Simulation summary

## BiInPd2Hf2 (space group I-42d, No. 122)
DFT (r2SCAN) results
E_above_hull: 0.0 meV/atom
cohesive energy (E_coh): 4.86 eV atom⁻¹
D_calc: 11.37 g/cm^3
DFT+SOC formation energy: -0.574 eV atom⁻¹